1. Cs2Sn2O3 (Pnma): HSE calculated minimum direct energy gap 3.45 eV, calculated band gap including spin-orbit coupling 3.41 eV
2. Pd2Ge (Pnma), (210) facet: r²SCAN E_surf 1.28 J/m²
3. Y3CSe2 (P-3m1): rev-vdW-DF2 enthalpy of formation -1.47 eV/atom
4. HP-Bi2O3 (P31c), (11-20) facet: r2SCAN+rVV10 E_surf 0.70 J/m²
5. Na3TeF (Pm-3m): HSE calculated band gap 3.14 eV
6. NiAl2O4 (Imma): r2SCAN, with a whole hole absorption cross-section at the first O K-edge peak with a full core hole 0.176 Mb, position of the first O K-edge XANES peak (full core hole) 531.31 eV, energy of the first inflection in the oxygen K-edge XANES in the full core-hole (FCH) approximation 530.9 eV, energy of the strongest O K-edge peak (full core hole) 539.0 eV
7. AsTeSe3 (P21/m): r2SCAN+rVV10 rigidity modulus 14 GPa, Young modulus 37 GPa
8. Hg2WO4 (C2/c): AMSET without the carriers' screening of phonons (r2SCAN's bands fitted to HSE06's, with spin-orbit coupling) hole mobility at 900 K (AMSET) 2 cm²/Vs, maximum p-type power factor at 900 K from AMSET 3.2 μW/(cm K²), thermoelectric power from AMSET for 10¹⁹ holes/cm³ at 900 K 489 uV/K, figure of merit zT at 900 K and optimal hole doping, using an assumed value of κ_l 0.26, AMSET-calculated p-type mobility at 900 K along the axis with the second-highest mobility 1 cm²/Vs, polar optical phonon scattering rate of holes in the pure crystal at 900 K 766.8 per ps